- Lu2AlGaO6 (R3, no. 146): PBE+D3(BJ) (remark: doubtful: it includes the strain energy of another functional's geometry) ΔH_mix relative to LuAlO3 (R32) and LuGaO3 (R32) -3.868 meV atom⁻¹
- Lu4Al3GaO12 (R3, no. 146): hybrid DFT (HSE06) (remark: doubtful: it includes the strain energy of another functional's geometry) ΔH_mix relative to LuAlO3 (R32) and LuGaO3 (R32) -0.135 meV atom⁻¹